Simulation summary

At the r2SCAN level, AuInN2Zr4 [P-6m2, hexagonal] shows a bandwidth of hyperbolic dispersion of 0.00 eV and a mean interband ε″ (800–2500 nm) of 34.

According to r2SCAN, Nb12RhSn3 [Pmmm] has a bandwidth of hyperbolic dispersion of 0.00 eV and a mean interband ε″ (800–2500 nm) of 61.

According to r2SCAN, B2Pt3Rh [C2/m, monoclinic] has a bandwidth of hyperbolic dispersion of 0.00 eV and a mean interband ε″ (800–2500 nm) of 23.

According to r2SCAN, Y4Rh2Pt [R-3m] has a bandwidth of hyperbolic dispersion of 0.00 eV and a mean interband ε″ (800–2500 nm) of 31.

At the r2SCAN level, Sr2PtZn3Al4 [P-4m2] shows a bandwidth of hyperbolic dispersion of 0.00 eV and a mean interband ε″ (800–2500 nm) of 31.

According to r2SCAN, AgLa2RhZn [P21/m, monoclinic] has a bandwidth of hyperbolic dispersion of 0.00 eV and a mean interband ε″ (800–2500 nm) of 45.

At the r2SCAN level, AcCu2Ni3 [P6/mmm, hexagonal] shows a bandwidth of hyperbolic dispersion of 0.00 eV and a mean interband ε″ (800–2500 nm) of 38.

According to r2SCAN, Ga3Mg2Zn4 [P-1, triclinic] has a bandwidth of hyperbolic dispersion of 0.00 eV and a mean interband ε″ (800–2500 nm) of 59.

At the r2SCAN level, Ag2Ca3Sn [P4/mmm, tetragonal] shows a bandwidth of hyperbolic dispersion of 0.00 eV and a mean interband ε″ (800–2500 nm) of 17.

At the r2SCAN level, Au4LaPt [R3m, rhombohedral] shows a bandwidth of hyperbolic dispersion of 0.00 eV and a mean interband ε″ (800–2500 nm) of 26.

According to r2SCAN, ScAgGa6 [Cmmm] has a bandwidth of hyperbolic dispersion of 0.00 eV and a mean interband ε″ (800–2500 nm) of 74.

According to r2SCAN, Zr2Ni9Ge [P4/mmm] has a bandwidth of hyperbolic dispersion of 0.00 eV and a mean interband ε″ (800–2500 nm) of 42.

According to r2SCAN, Ag4NbZn5 [P4/mmm, tetragonal] has a bandwidth of hyperbolic dispersion of 0.00 eV and a mean interband ε″ (800–2500 nm) of 38.

At the r2SCAN level, Ag6MgY2 [C2/m, monoclinic] shows a bandwidth of hyperbolic dispersion of 0.00 eV and a mean interband ε″ (800–2500 nm) of 31.

At the r2SCAN level, YPd3In2 [P-3m1] shows a bandwidth of hyperbolic dispersion of 0.00 eV and a mean interband ε″ (800–2500 nm) of 35.

According to r2SCAN, LaIr2Zn5 [Immm] has a bandwidth of hyperbolic dispersion of 0.00 eV and a mean interband ε″ (800–2500 nm) of 50.